Computed values

| Formula | Symmetry | Case | Theory | Result |
|---|---|---|---|---|
| Cd6SeS3Te2 | C2, #5 | +2.4% shear, axes [100] and [010] | HSE06 | ⟨dNN⟩ 2.618 Å; shortest S nearest-neighbour distance 2.569 Å; longest S–neighbour distance in the first coordination sphere 2.592 Å |
| BiRuZrLi | F-43m, #216 | constrained to the LiZrRuSb lattice | r2SCAN | ⟨dNN⟩ 2.780 Å; ⟨d⟩ from the Bi site to its 8 NNs 2.780 Å |
| TiMoCN | R-3m | on the lattice of TiNbCN | r2SCAN | ⟨dNN⟩ 2.178 Å; ⟨d⟩ from the Mo site to its 6 NNs 2.198 Å |
| HfSe3 | P21/m, #11 | +0.75% shear, axes [100] and [010] | r2SCAN+D3(BJ) | ⟨dNN⟩ 2.531 Å; shortest Hf nearest-neighbour distance 2.706 Å; longest Hf–neighbour distance in the first coordination sphere 2.872 Å |
| AlBN2 | P-4m2, #115 | (110) biaxial strain, ε∥ = +1.5%, ε⊥ = 0 | r2SCAN | ⟨dNN⟩ 1.713 Å; shortest Al nearest-neighbour distance 1.854 Å; longest Al–neighbour distance in the first coordination sphere 1.854 Å |
| ordered Mg0.2Zn0.8Se0.4Te0.6 | I-4m2, #119 | +2.4% axial strain along [001] at fixed cross-section | HSE06 | ⟨dNN⟩ 2.609 Å; shortest Mg nearest-neighbour distance 2.610 Å; longest Mg–neighbour distance in the first coordination sphere 2.610 Å |
| ZnPd2V | P4/mmm, #123 | constrained to the VNi2Zn lattice | r2SCAN | ⟨dNN⟩ 2.516 Å; ⟨d⟩ from the Pd site to its 12 NNs 2.540 Å |
| IrTi2Si3 | P4/mmm, #123 | constrained to the Ru2IrSi3 lattice | r2SCAN | ⟨dNN⟩ 2.541 Å; ⟨d⟩ from the Ti site to its 8 NNs 2.548 Å |
| TiMgSe3 | R-3, #148 | constrained to the MgSiSe3 lattice | r2SCAN | ⟨dNN⟩ 2.538 Å; ⟨d⟩ from the Ti site to its 6 NNs 2.534 Å |
| GaMn2B6 | R-3m, #166 | constrained to the Al2GaB6 lattice | r2SCAN | ⟨dNN⟩ 1.961 Å; ⟨d⟩ from the Mn site to its 12 NNs 2.413 Å |
| Mo2Si | I4/mcm, #140 | constrained to the Ta2Si lattice | r2SCAN | ⟨dNN⟩ 2.606 Å; ⟨d⟩ from the Mo site to its 15 NNs 3.015 Å |
| ZrTeS4 | P2/m | +3.6% shear strain between [100] and [010] | HSE06+D3 | ⟨dNN⟩ 2.575 Å; shortest Zr nearest-neighbour distance 2.566 Å; longest Zr–neighbour distance in the first coordination sphere 2.572 Å |
| Li3Sb | Fm-3m, #225 | (001) biaxial strain, ε∥ = +3%, ε⊥ = 0 | r2SCAN | ⟨dNN⟩ 2.885 Å; shortest Sb nearest-neighbour distance 2.885 Å; longest Sb–neighbour distance in the first coordination sphere 2.885 Å |
| Ga2NAs | P3m1 | +1% biaxial strain in the (0001) plane, other dimensions held | r2SCAN | ⟨dNN⟩ 2.102 Å; shortest As nearest-neighbour distance 2.346 Å; longest As–neighbour distance in the first coordination sphere 2.460 Å |
| Ga3PdIr2 | P4/mmm, #123 | +4.5% shear, axes [100] and [001] | r2SCAN | ⟨dNN⟩ 2.597 Å; shortest Ga nearest-neighbour distance 2.586 Å; longest Ga–neighbour distance in the first coordination sphere 3.245 Å |
| ZnCu6Au | P4/mmm, #123 | constrained to the NiCu6Zn lattice | r2SCAN | ⟨dNN⟩ 2.490 Å; ⟨d⟩ from the Au site to its 12 NNs 2.563 Å |
| In4AuSb5 | Imm2 | on the lattice of In4GaSb5 | r2SCAN | ⟨dNN⟩ 2.769 Å; ⟨d⟩ from the Au site to its 4 NNs 2.673 Å |
| NiIrBa2O6 | Fm-3m, #225 | (001) biaxial strain, ε∥ = +3%, ε⊥ = 0 | HSE06 | ⟨dNN⟩ 2.143 Å |
| Sn2PtCuSr | I-4m2, #119 | constrained to the SrCuPtGe2 lattice | r2SCAN | ⟨dNN⟩ 2.669 Å; ⟨d⟩ from the Sn site to its 5 NNs 2.530 Å |
| Mn3Sr2As2O2 | I-4m2, #119 | constrained to the Ba2Mn3As2O2 lattice | r2SCAN | ⟨dNN⟩ 2.457 Å; ⟨d⟩ from the Sr site to its 4 NNs 2.691 Å |
| AlGaSSe2 | Cc, #9 | (001) biaxial strain, ε∥ = -4.5%, ε⊥ = 0 | HSE06 | ⟨dNN⟩ 2.266 Å; shortest Al nearest-neighbour distance 2.173 Å; longest Al–neighbour distance in the first coordination sphere 2.417 Å |
| BaSi2 | P6/mmm, #191 | (11-20) biaxial strain, ε∥ = -3%, ε⊥ = 0 | r2SCAN | ⟨dNN⟩ 2.683 Å; shortest Ba nearest-neighbour distance 3.377 Å; longest Ba–neighbour distance in the first coordination sphere 3.429 Å |
| rhombohedral TiBaO3 | R3m, #160 | +2.25% axial strain along [11-20] at fixed cross-section | r2SCAN | ⟨dNN⟩ 2.044 Å; shortest O nearest-neighbour distance 1.861 Å; longest O–neighbour distance in the first coordination sphere 2.220 Å |
| Ba2LaFeO6 | Fm-3m | on the lattice of Ba2ScFeO6 | HSE06 | ⟨dNN⟩ 2.032 Å; ⟨d⟩ from the La site to its 6 NNs 2.206 Å |